Simulation summary

substrate-free Hf$_{0.5}$Zr$_{0.5}$O$_{2}$ film 6 cation layers thick, cut parallel to the (001) plane of the tetragonal P42/nmc crystal, indices based on a 3.6 × 3.6 × 5.2 Å unit cell, alternating Hf/Zr layers, 1 extra O (peroxo) per 26 Å² on each side / r2SCAN+rVV10 (remark: not checked against measurements) / ⟨d$_{bond}$⟩ in cation layer 1 from the surface (both faces averaged) 2.108 Å / ⟨d$_{bond}$⟩ in cation layer 2 from the surface (both faces averaged) 2.130 Å / ⟨d$_{bond}$⟩ in cation layer 3 from the surface (both faces averaged) 2.139 Å
free-standing HfO$_{2}$ slab (parent phase: monoclinic P21/c, orientation: (001), cation layers: 6), 1 O replaced by 2 F apiece on each surface per 26 Å² cell / r2SCAN+rVV10 (remark: not checked against measurements) / ⟨d$_{bond}$⟩ in cation layer 1 from the surface (both faces averaged) 2.078 Å / ⟨d$_{bond}$⟩ in cation layer 2 from the surface (both faces averaged) 2.126 Å / ⟨d$_{bond}$⟩ in cation layer 3 from the surface (both faces averaged) 2.125 Å
β-Ga$_{2}$O$_{3}$ film (C2/m phase, (100) orientation, free-standing, 8 cation layers), clean slab, indexed to a 12.2 × 3.0 × 5.8 Å bulk cell / r2SCAN+rVV10 (remark: not checked against measurements) / ⟨d$_{bond}$⟩ in cation layer 1 from the surface (both faces averaged) 1.920 Å / ⟨d$_{bond}$⟩ in cation layer 2 from the surface (both faces averaged) 1.928 Å / ⟨d$_{bond}$⟩ in cation layer 3 from the surface (both faces averaged) 1.931 Å / ⟨d$_{bond}$⟩ in cation layer 4 from the surface (both faces averaged) 1.930 Å
unsupported 6-cation-layer slab model of the rutile (P42/mnm) SnO$_{2}$ (100) surface, unpassivated / r2SCAN+rVV10 (remark: not checked against measurements) / ⟨d$_{bond}$⟩ in cation layer 1 from the surface (both faces averaged) 2.046 Å / ⟨d$_{bond}$⟩ in cation layer 2 from the surface (both faces averaged) 2.061 Å / ⟨d$_{bond}$⟩ in cation layer 3 from the surface (both faces averaged) 2.062 Å
isolated ZrO$_{2}$(111) slab of 5 cation planes built from the cubic P$\bar{4}$3m phase, double-sided HF adsorption, 1 per side per 45 Å² cell / r2SCAN+rVV10 (remark: not checked against measurements; the film left that phase as it relaxed, and what it became depends on the search) / ⟨d$_{bond}$⟩ in cation layer 1 from the surface (both faces averaged) 2.131 Å / ⟨d$_{bond}$⟩ in cation layer 2 from the surface (both faces averaged) 2.160 Å / ⟨d$_{bond}$⟩ in cation layer 3 from the surface (both faces averaged) 2.162 Å
free-standing (01-11) film of 4 cation layers cut from hexagonal (P-3m1) La2O3, clean slab, indexed to a 3.9 × 3.9 × 6.1 Å bulk cell / r2SCAN+rVV10 (remark: not checked against measurements) / ⟨d$_{bond}$⟩ in cation layer 1 from the surface (both faces averaged) 2.409 Å / ⟨d$_{bond}$⟩ in cation layer 2 from the surface (both faces averaged) 2.443 Å
free-standing rs-ZnO(110) (bulk space group Fm-3m, thickness of 9 cation layers), unpassivated / r2SCAN+rVV10 (remark: not checked against measurements) / ⟨d$_{bond}$⟩ in cation layer 1 from the surface (both faces averaged) 2.073 Å / ⟨d$_{bond}$⟩ in cation layer 2 from the surface (both faces averaged) 2.105 Å / ⟨d$_{bond}$⟩ in cation layer 3 from the surface (both faces averaged) 2.134 Å / ⟨d$_{bond}$⟩ in cation layer 4 from the surface (both faces averaged) 2.127 Å / ⟨d$_{bond}$⟩ in cation layer 5 from the surface (both faces averaged) 2.131 Å
free-standing slab model of the anatase (I41/amd) TiO$_{2}$ (101) surface containing 4 cation layers, 2×1 cell, with 1 × (O replaced by 2 F) on each face per 39 Å² cell / r2SCAN+rVV10 (remark: not checked against measurements) / ⟨d$_{bond}$⟩ in cation layer 1 from the surface (both faces averaged) 1.919 Å / ⟨d$_{bond}$⟩ in cation layer 2 from the surface (both faces averaged) 1.944 Å
(100) slab in vacuum with 6 cation layers cleaved from bulk θ-Al$_{2}$O$_{3}$ (space group C2/m), clean slab, indexed to a 11.8 × 2.9 × 5.6 Å bulk cell / r2SCAN+rVV10 (remark: not checked against measurements) / ⟨d$_{bond}$⟩ in cation layer 1 from the surface (both faces averaged) 1.839 Å / ⟨d$_{bond}$⟩ in cation layer 2 from the surface (both faces averaged) 1.848 Å / ⟨d$_{bond}$⟩ in cation layer 3 from the surface (both faces averaged) 1.851 Å
free-standing wz-GaN(11$\bar{2}$0) (bulk space group P6_3mc, thickness of 16 cation layers), unpassivated / r2SCAN+rVV10 (remark: not checked against measurements) / ⟨d$_{bond}$⟩ in cation layer 1 from the surface (both faces averaged) 1.869 Å / ⟨d$_{bond}$⟩ in cation layer 2 from the surface (both faces averaged) 1.945 Å / ⟨d$_{bond}$⟩ in cation layer 3 from the surface (both faces averaged) 1.954 Å / ⟨d$_{bond}$⟩ in cation layer 4 from the surface (both faces averaged) 1.947 Å / ⟨d$_{bond}$⟩ in cation layer 5 from the surface (both faces averaged) 1.948 Å / ⟨d$_{bond}$⟩ in cation layer 6 from the surface (both faces averaged) 1.948 Å